Within the study of doping limits (r²SCAN+rVV10, against HSE06's band edges), Cu2BeSnTe4 (#82) is found to have an n-type doping limit below the conduction band minimum of 0.333 eV and an E_pin(p-type) − E_VBM of -0.19 eV. Within the study of doping limits (r²SCAN, against HSE06's band edges), wurtz-stannite Cu2MgSiS4 is found to have an n-type doping limit below the conduction band minimum of 1.94 eV, an E_pin(p-type) − E_VBM of 0.21 eV and a larger of the doping-limit offsets E_C − E_lim(n) and E_lim(p) − E_V of 1.94 eV. MgInAlTe4 (#82) was studied in the study of doping limits (r²SCAN, against HSE06's band edges), where its n-type doping limit below the conduction band minimum equals 0.52 eV and its E_pin(p-type) − E_VBM equals 0.81 eV. Ga2SiSe (I-42d) was studied in the study of doping limits (r²SCAN, against HSE06's band edges), where its n-type doping limit below the conduction band minimum equals 0.49 eV, its E_pin(p-type) − E_VBM equals 0.33 eV and its larger of the doping-limit offsets E_C − E_lim(n) and E_lim(p) − E_V equals 0.49 eV. CaB2C6 (#42) was studied in the study of doping limits (r²SCAN, against HSE06's band edges), where its n-type doping limit below the conduction band minimum equals -0.59 eV and its E_pin(p-type) − E_VBM equals 0.50 eV. Ga4GeSb2Te (#121) was studied in the study of doping limits (r²SCAN, against HSE06's band edges), where its n-type doping limit below the conduction band minimum equals 0.46 eV and its E_pin(p-type) − E_VBM equals -0.04 eV. Lu2MgTe4 (#227) was studied in the study of doping limits (r²SCAN+rVV10, against HSE06's band edges), where its n-type doping limit below the conduction band minimum equals -0.75 eV, its E_pin(p-type) − E_VBM equals -0.15 eV and its larger of the doping-limit offsets E_C − E_lim(n) and E_lim(p) − E_V equals -0.15 eV. AgCdVO4 (#62) was studied in the study of doping limits (r²SCAN, against HSE06's band edges), where its n-type doping limit below the conduction band minimum equals 1.49 eV. Al4SbP3 (#38) was studied in the study of doping limits (r²SCAN+rVV10, against HSE06's band edges), where its n-type doping limit below the conduction band minimum equals -0.90 eV, its E_pin(p-type) − E_VBM equals -0.78 eV and its min(n-type doping limit below CBM, p-type doping limit above VBM) equals -0.90 eV. Y2W3O12 (#15) was studied in the study of doping limits (r²SCAN, against HSE06's band edges), where its n-type doping limit below the conduction band minimum equals 0.54 eV and its E_pin(p-type) − E_VBM equals 2.30 eV. Mg2ZnTe3 (#9) was studied in the study of doping limits (r²SCAN+rVV10, against HSE06's band edges), where its n-type doping limit below the conduction band minimum equals 0.46 eV, its E_pin(p-type) − E_VBM equals 0.05 eV and its larger of the doping-limit offsets E_C − E_lim(n) and E_lim(p) − E_V equals 0.46 eV. Within the study of doping limits (r²SCAN, against HSE06's band edges), SrGeSe2 (#14) is found to have an n-type doping limit below the conduction band minimum of 0.68 eV. Cu2O (#224) was studied in the study of doping limits (r²SCAN, against HSE06's band edges), where its n-type doping limit below the conduction band minimum equals 0.498 eV and its E_pin(p-type) − E_VBM equals -0.87 eV. BiCuTe2 (#62) was studied in the study of doping limits (r²SCAN+rVV10, against HSE06's band edges), where its n-type doping limit below the conduction band minimum equals 0.25 eV and its E_pin(p-type) − E_VBM equals -0.20 eV. TeO3 (#167) was studied in the study of doping limits (r²SCAN, against HSE06's band edges), where its n-type doping limit below the conduction band minimum equals -2.06 eV and its E_pin(p-type) − E_VBM equals 1.03 eV. InGeSe (#166) was studied in the study of doping limits (r²SCAN+rVV10, against HSE06's band edges), where its n-type doping limit below the conduction band minimum equals -0.64 eV, its E_pin(p-type) − E_VBM equals -0.57 eV and its min(n-type doping limit below CBM, p-type doping limit above VBM) equals -0.64 eV.